DFT results

DFT (PBEsol) gives ordered Sn₀.₁₂₅Ge₀.₂₅Si₀.₆₂₅ (Cm) a mixing energy relative to Sn₃Si₅ and Ge₃Si₅ in the Cm structure of 15.97 meV/atom.